{"formula": "Fe3GeO4", "sg": "I-42m", "case": "at the lattice parameters of Cu3GeO4", "xc": "r²SCAN", "calculated Eg [eV]": 0.00}